First-principles data

[r2SCAN] CuTi6N4 (Cmcm): colour CIELAB (L*) = 77, colour CIELAB (a*) = 3, colour CIELAB (b*) = 3, colour CIELAB (C*) = 4
[r2SCAN] orthorhombic LaPt2Al (Pnma, orthorhombic): colour CIELAB (L*) = 79, colour CIELAB (a*) = 1, colour CIELAB (b*) = 3, colour CIELAB (C*) = 3
[r2SCAN] rhombohedral YbNb(BO3)2 (R-3, rhombohedral): colour CIELAB (L*) = 39, colour CIELAB (a*) = 1, colour CIELAB (b*) = -2, colour CIELAB (C*) = 2
[r2SCAN] hexagonal HfMnGa (P6_3/mmc, hexagonal): colour CIELAB (L*) = 77, colour CIELAB (a*) = 3, colour CIELAB (b*) = 1, colour CIELAB (C*) = 3
[r2SCAN] Ta2Co2Au (P4/mbm): colour CIELAB (L*) = 77, colour CIELAB (a*) = -1, colour CIELAB (b*) = 0.00, colour CIELAB (C*) = 1
[r2SCAN] tetragonal TbNiBC (P4/nmm, tetragonal): colour CIELAB (L*) = 76, colour CIELAB (a*) = -2, colour CIELAB (b*) = 3, colour CIELAB (C*) = 4
[r2SCAN] monoclinic Sr2AuSi (P2_1/m, monoclinic): colour CIELAB (L*) = 71, colour CIELAB (a*) = 5, colour CIELAB (b*) = 10, colour CIELAB (C*) = 11
[r2SCAN] hexagonal ZrPdGa (P-6m2, hexagonal): colour CIELAB (L*) = 76, colour CIELAB (a*) = 0.00, colour CIELAB (b*) = 1, colour CIELAB (C*) = 1
[r2SCAN] monoclinic La3Ni3Ge (C2/m, monoclinic): colour CIELAB (L*) = 79, colour CIELAB (a*) = 1, colour CIELAB (b*) = 1, colour CIELAB (C*) = 2
[r2SCAN] Mn2NiIn (F-43m): colour CIELAB (L*) = 71, colour CIELAB (a*) = 3, colour CIELAB (b*) = -8, colour CIELAB (C*) = 8
[r2SCAN] Nd2Co2Al (Immm): colour CIELAB (L*) = 79, colour CIELAB (a*) = 0.00, colour CIELAB (b*) = 1, colour CIELAB (C*) = 1
[r2SCAN] hexagonal Mg4Pt2InSi (P-6m2, hexagonal): colour CIELAB (L*) = 77, colour CIELAB (a*) = 5, colour CIELAB (b*) = 7, colour CIELAB (C*) = 8
[r2SCAN] tetragonal ScHfIr6 (P4/mmm, tetragonal): colour CIELAB (L*) = 81, colour CIELAB (a*) = -3, colour CIELAB (b*) = 13, colour CIELAB (C*) = 13
[r2SCAN] Zr2Ag2GeSiAs2 (P-4m2): colour CIELAB (L*) = 75, colour CIELAB (a*) = 0.00, colour CIELAB (b*) = 2, colour CIELAB (C*) = 2
[r2SCAN] orthorhombic BaAgGe2 (Cmcm, orthorhombic): colour CIELAB (L*) = 72, colour CIELAB (a*) = 0.00, colour CIELAB (b*) = 9, colour CIELAB (C*) = 9
[r2SCAN] tetragonal PrScSi (I4/mmm, tetragonal): colour CIELAB (L*) = 74, colour CIELAB (a*) = 2, colour CIELAB (b*) = 0.00, colour CIELAB (C*) = 2